| Compound | Space group | Functional | Remark | Bulk modulus divided by modulus of rigidity | Longitudinal sound velocity [km s⁻¹] | Shear-wave speed cs [km s⁻¹] | Mean sound velocity vm [km s⁻¹] | Characteristic Debye temperature Θ [K] | κph,min [W/mK] |
|---|---|---|---|---|---|---|---|---|---|
| ZnCN3H6I3 | P1 | r2SCAN+rVV10 | - | 2.64 | 2.38 | 1.20 | 1.34 | 153 | 0.39 |
| ErAuPb | F-43m | r2SCAN | metallic, and in good metals electrons carry most of the heat | 2.08 | 3.33 | 1.81 | 2.02 | 204 | 0.45 |
| orthorhombic MnRb2Te2 | Ibam | r2SCAN+rVV10 | - | 2.70 | 2.65 | 1.32 | 1.48 | 130 | 0.26 |
| tetragonal Rh5Si2Y3 | P4/mbm | r2SCAN | metallic, and in good metals electrons carry most of the heat | 2.08 | 5.41 | 2.93 | 3.26 | 375 | 0.93 |
| CaYSi4 | I-4m2 | r2SCAN | metallic, and in good metals electrons carry most of the heat | 1.90 | 6.28 | 3.50 | 3.89 | 427 | 1.0 |
| monoclinic AsSb2Sn6Te3 | C2/m | r2SCAN+rVV10 | metallic, and in good metals electrons carry most of the heat | 2.62 | 3.49 | 1.76 | 1.97 | 191 | 0.41 |
| monoclinic Al2CaMg2N4 | Cm | r2SCAN | - | 1.69 | 9.00 | 5.17 | 5.75 | 748 | 2.1 |
| monoclinic AgLa2Pt | P2_1/m | r2SCAN | metallic, and in good metals electrons carry most of the heat | 5.07 | 3.06 | 1.21 | 1.37 | 136 | 0.34 |
| tetragonal CoRh3Y4 | P4/mmm | r2SCAN | metallic, and in good metals electrons carry most of the heat | 2.41 | 4.61 | 2.38 | 2.67 | 293 | 0.71 |
| monoclinic Nb3Ta2Ti2 | C2/m | r2SCAN | metallic, and in good metals electrons carry most of the heat | 6.26 | 4.40 | 1.60 | 1.81 | 207 | 0.62 |
| tetragonal Ba3Nb2S7 | I4/mmm | r2SCAN+rVV10 | metallic, and in good metals electrons carry most of the heat | 2.02 | 5.25 | 2.87 | 3.20 | 327 | 0.72 |
| ScNiAs | Pnma | r2SCAN | metallic, and in good metals electrons carry most of the heat | 1.82 | 6.06 | 3.41 | 3.80 | 457 | 1.2 |
| orthorhombic Sb3SeY4 | Cmmm | r2SCAN+rVV10 | metallic, and in good metals electrons carry most of the heat | 1.58 | 4.66 | 2.73 | 3.03 | 296 | 0.61 |
| La2Hf2O5Se2 | I4/mmm | r2SCAN | - | 2.07 | 5.11 | 2.77 | 3.09 | 347 | 0.84 |
| tetragonal Al4HfV2 | I4/mmm | r2SCAN | metallic, and in good metals electrons carry most of the heat | 1.27 | 6.64 | 4.12 | 4.54 | 538 | 1.3 |
| orthorhombic CrIrRhV | Pmmm | r2SCAN | metallic, and in good metals electrons carry most of the heat | 1.95 | 5.77 | 3.18 | 3.55 | 443 | 1.2 |
| tetragonal IrMgPtZr | I-4m2 | r2SCAN | metallic, and in good metals electrons carry most of the heat | 2.33 | 4.75 | 2.48 | 2.77 | 323 | 0.83 |
| tetragonal FeMn6Pt | P4/mmm | r2SCAN | metallic, and in good metals electrons carry most of the heat | 1.65 | 4.81 | 2.78 | 3.09 | 382 | 0.99 |
| monoclinic Al2PdPt | P2_1 | r2SCAN | metallic, and in good metals electrons carry most of the heat | 2.28 | 5.36 | 2.82 | 3.15 | 386 | 1.0 |
| CsMo6Te7 | R-3 | r2SCAN+rVV10 | metallic, and in good metals electrons carry most of the heat | 2.75 | 2.76 | 1.37 | 1.53 | 151 | 0.33 |
| tetragonal AlCa2Pt4Zn3 | P-4m2 | r2SCAN | metallic, and in good metals electrons carry most of the heat | 3.93 | 3.88 | 1.69 | 1.91 | 216 | 0.58 |
| rhombohedral Ag2Sr2Zn15 | R-3m | r2SCAN | metallic, and in good metals electrons carry most of the heat | 1.87 | 4.21 | 2.35 | 2.62 | 304 | 0.75 |
| antiperovskite CNi3Zn | - | r2SCAN | metallic, and in good metals electrons carry most of the heat | 3.46 | 6.05 | 2.76 | 3.12 | 425 | 1.4 |
| Y5AuTe4 | I4/m | r2SCAN+rVV10 | metallic, and in good metals electrons carry most of the heat | 1.76 | 4.04 | 2.30 | 2.56 | 249 | 0.51 |